F8 Mg1 Sb2 (space group No. 12) | SCAN+rVV10 (remark: doubtful) | average electron effective mass 1.38 m0
Al1 Hf5 (space group No. 189) | PBEsol | DOS near E$_{F}$ (about ±0.4 eV) 0.781 states/eV per atom
Au1 Cd1 K1 S2 (space group No. 13) | r²SCAN+rVV10 | orientationally averaged effective hole mass (harmonic average) 0.909 m0
Co1 Ni2 Pt3 Si6 (space group No. 99), Li-on-Ni substitution (site 1 of 2), sublattice concentration 1/8 | PBEsol | DOS near E$_{F}$ (about ±0.4 eV) 0.327 states/eV per atom